How well do first-principles methods describe BaMo3Se3 (P63/m)?

Lattice constant a
- measured: 9.07 Å
- calculated, r2SCAN: 9.035 Å

Lattice constant c
- measured: 4.31 Å
- calculated, r2SCAN: 4.498 Å